First-principles data

compound	space group	system	method	result
Na4MgWO6	C2/c	(110) surface	r2SCAN+rVV10	γ_surf 1.1 J m-2
tetragonal magnesium indium gallium selenide MgInGaSe4	I-4, #82	-	G0W0@r2SCAN, before the exciton	computed G0W0 band gap without excitonic effects 2.98 eV
cubic PbPo (lead polonide)	Fm-3m, #225	(211) surface plane	r2SCAN+rVV10	γ_surf 0.5 J m-2
rhombohedral Co3NiCu6 intermetallic	R3m, #160	-	PBEsol+DMFT at 600 K with a fixed double counting, paramagnetic	paramagnetic DMFT band gap 0.0 eV; DMFT quasiparticle mass enhancement m*/mb 2.20; electronic specific heat coefficient γ per formula unit from dynamical mean-field theory 70.2 mJ/(mol K²); maximum DMFT instantaneous local moment √⟨m_z²⟩ 1.66 Bohr magnetons; maximum single-axis long-lived local moment of the paramagnetic phase from DMFT 0.90 Bohr magnetons